Task: estimate the optB88-vdW result for Ag1 C1 N1 [P6mm, hexagonal].
Answer: lowest optical phonon at the zone centre (negative if imaginary) 145.6 cm⁻¹

Task: estimate the HSE result for Ag1 Al1 Cu1 [I4mm, tetragonal].
Answer: lowest optical phonon at the zone centre (negative if imaginary) 139.8 cm⁻¹

Q: What does DFT-LDA give for YAgNiB2C [I-4m2]?
A: The density of states within about 0.2 eV of the Fermi level is 0.478 states/eV per atom.

Q: What does AK13 give for Mg3 O4 V1 [P2/c, monoclinic]?
A: The largest spin moment on one atom is 2.686 μB.

Q: What does GGA-PBEsol give for As1 Cu1 In2 S2 [I-4m2, tetragonal] (remark: without LO-TO splitting)?
A: The highest zone-center phonon is 302 cm⁻¹.

Q: What does r2SCAN+SOC give for Mn6 Nb1 Ta2 V3 [Cmmm, orthorhombic] (ε_biax = +1% in the (010) plane)?
A: The theoretical band gap is 0.00 eV.

Q: What does GGA-PBEsol give for LiCa2AsO [P4/mmm]?
A: The volume is 17.5 Å³ per atom.

Task: estimate the HISS result for HfNbSi [Ima2] (on the lattice of HfWSi).
Answer: theoretical band gap 0.00 eV

Q: What does HSE give for V2Co [I4/mcm] (on the lattice of Ta2Co)?
A: The lowest optical phonon at the zone centre (negative if imaginary) is -129.1 cm⁻¹.

Q: What does GGA-PBEsol give for Hg1 Mn3 Te4 [P1, triclinic] (uniaxial strain ε = +3% along [010])?
A: The highest zone-centre vibration of the computed cell is 203.2 cm⁻¹, the largest spin moment on one atom is 4.196 μB, the energy relative to the unstrained cell is 3.813 meV/atom and the uniaxial stress, positive in tension is 1.379 GPa.

Task: estimate the HSEsol result for LaCoZnGa2 [I-4m2].
Answer: magnetic moment 0.35 μB per atom

Task: estimate the r²SCAN result for Al3 Ga1 Nb2 [R-3m, rhombohedral].
Answer: lattice constant a 5.127 Å, lattice constant c 12.33 Å, density 5.971 g/cm³, mean distance to the nearest neighbour 2.681 Å, shortest distance from Al to its first shell of neighbours 2.532 Å and longest distance from Al to its first shell of neighbours 2.564 Å